Computed values

Formula, Case, Method, Remark, Result
low-density a-InGaZnO4 (ρ = 5.24 g/cm³), "O atom (bonded to 3 Zn; 3.30 Å from the defect) at an O vacancy holding one H (charge -1; as H on metal; the missing O was bonded to 1 Ga and 2 Zn; nearest metals Zn at 1.6 Å, Ga at 1.7 Å, Zn at 2.1 Å, Zn at 2.8 Å and Zn at 3.7 Å)", r2SCAN meta-GGA, "not checked against measurements; a learned potential made the glass; it may ionize in a larger cell; metals trap two of the electrons, and in HSE06 such forms are almost never as stable as charge +1; without the cell's charged background, about 0.2 eV higher per unit of positive charge; with the core hole its sign may differ", initial-state O 1s core-level binding energy shift relative to the O average in the defect-free film -0.69 eV; initial-state O 1s core-level binding energy shift relative to the same atom in the defect-free structure -0.02 eV
amorphous In-Ga-Zn-O (In:Ga:Zn = 2:1:1), "O atom (of a hydroxyl; neighbours Zn at 2.06 Å (which has 4 O), In at 2.23 Å (5 O), In at 2.42 Å (6 O); H at 0.978 Å; 0.98 Å from the defect) at interstitial H (charge +1; as a hydroxyl; nearest metals Zn at 2.5 Å, In at 2.7 Å, In at 2.8 Å, In at 3.2 Å and In at 3.2 Å)", r2SCAN meta-GGA, "not checked against measurements; a learned potential made the glass; without the cell's charged background, about 0.2 eV higher per unit of positive charge; with the core hole its sign may differ", initial-state O 1s core-level binding energy shift relative to the O average in the defect-free film 0.97 eV; initial-state O 1s core-level binding energy shift relative to the same atom in the defect-free structure 1.10 eV
amorphous In-Ga-Zn-O (In:Ga:Zn = 2:1:3), "O atom (bonded to 1 In, 1 Ga and 2 Zn; 3.46 Å from the defect) at interstitial H (charge +1; as a hydroxyl; nearest metals Zn at 2.5 Å, Zn at 2.5 Å, In at 2.7 Å, Zn at 2.7 Å and In at 3.0 Å)", r2SCAN meta-GGA, "not checked against measurements; a learned potential made the glass; without the cell's charged background, about 0.2 eV higher per unit of positive charge; with the core hole its sign may differ", initial-state O 1s core-level binding energy shift relative to the O average in the defect-free film 0.70 eV; initial-state O 1s core-level binding energy shift relative to the same atom in the defect-free structure -0.01 eV
amorphous In-Ga-Zn-O (In:Ga:Zn = 1:1:2), "O atom (bonded to 2 In and 1 Zn; 3.17 Å from the defect) at an O vacancy holding one H (charge +1; as H on metal; the missing O was bonded to 1 In, 1 Ga and 2 Zn; nearest metals Zn at 1.9 Å, Zn at 1.9 Å, In at 2.3 Å, Ga at 2.9 Å and Ga at 3.6 Å)", r2SCAN meta-GGA, "not checked against measurements; a learned potential made the glass; without the cell's charged background, about 0.2 eV higher per unit of positive charge; with the core hole its sign may differ", initial-state O 1s core-level binding energy shift relative to the O average in the defect-free film -0.14 eV; initial-state O 1s core-level binding energy shift relative to the same atom in the defect-free structure 0.26 eV
amorphous In-Ga-Zn oxide (In:Ga:Zn = 2:1:2), "O atom (neighbours In at 2.05 Å (which has 5 O), In at 2.08 Å (5 O), In at 2.15 Å (6 O)), defect-free, quenched sample 3", r2SCAN meta-GGA, not checked against measurements; a learned potential made the glass, initial-state O 1s core-level binding energy shift relative to the O average in the defect-free film -0.15 eV